PET-OMat-S (machine-learned potential) run on V3TaCN in Cm finished: V/N = 11.6 A^3/atom
PET-OMat-S (machine-learned potential) run on SiGe4 in R3m finished: V/N = 23.1 A^3/atom
PET-OMat-S (machine-learned potential) run on CoFe2 in Fd-3m finished: V/N = 11.5 A^3/atom
rVV10 run on W3S5Te in Cm finished: V/N = 20.1 A^3/atom